Calculated properties

- pristine (110) face of RuAl, ordered monolayer of the thiol C6H5F9S (R-SH → RS* + ½ H2, R = 1H,1H,2H,2H-perfluorohexyl), Γ = 2.66 molecules nm⁻², 1/cell: rev-vdW-DF2 (remark: this kind of calculation missed its lab check; r2SCAN+rVV10's magnetism here may be an artefact; such tilts were far too large) tilt of the tails from the surface normal 54 degrees
- solid Fe(C6H8P)(C5H5) (C6H8P has SMILES PCc1cc[cH-]c1), molecular crystal, space group P21/c, Z = 4 in the primitive cell: rev-vdW-DF2 (remark: this method missed its lab check on differences between like compounds) change in zero-point energy on sublimation -2.6 kJ/mol
- bare Si<sub>0.5</sub>Ge<sub>0.5</sub>(100) slab with surface dimers buckled in a p(2 × 2) pattern, surface Ge atom (bonded to 2 Si and Ge, and to Ti of the adsorbate; 0.3 Å below the adsorbate-free surface's top heavy atom; one of 2 alike) beside reacted TiCl4 (split into Cl3Ti (on Ge and Si) and Cl (on Si)), surface coverage 0.82 nm⁻²: HSE06 ΔSCF on r²SCAN+rVV10 geometries (remark: its lab check passed, but had no case like this; one random arrangement of the alloy; a 3p hole stands in for the 3d one; other products may be lower) core-level Ge 3d5/2 binding energy (from the vacuum level of the adsorbate-free surface, calibrated to one measured line) 33.78 eV, core-level Ge 3d5/2 binding-energy shift (relative to the substrate's own line) -0.15 eV
- reactant complex of the gas-phase protolysis Ru(Me-amd)2(CO)2 + H2O2 → Ru(Me-amd)(OOH)(CO)2 + HMe-amd, singlet; HMe-amd: N,N'-dimethylacetamidine, Me-amd: N,N'-dimethylacetamidinate: ωB97X-D3(BJ) entropy at 298 K and 1 bar relative to the separated reactants -154.0 J/(mol K), total Hirshfeld charge on the first reactant's atoms 0.11 e